Computed values

| crystal | symmetry | method | volume per atom [Å³/atom] |
|---|---|---|---|
| tetragonal RaAgSF | P4/nmm | r²SCAN | 22.4 |